titanium disilicide (#63), V_Ti–N complex, N with 3 Si and 1 Ti neighbors by r2SCAN+rVV10 on rescaled r2SCAN geometries (remark: not checked against measurements) → binding energy of interstitial nitrogen to the vacancy excluding ZPE (positive for attraction) 1.07 eV, trapping energy of interstitial nitrogen at the vacancy (positive if trapping is favourable, including r2SCAN zero-point energy) 1.07 eV
titanium diboride (#191), V_B–N complex, N adjacent to 3 B by RPBE on rescaled r2SCAN geometries (remark: not checked against measurements) → binding energy of interstitial nitrogen to the vacancy excluding ZPE (positive for attraction) 4.73 eV, trapping energy of interstitial nitrogen at the vacancy (positive if trapping is favourable, including r2SCAN zero-point energy) 4.77 eV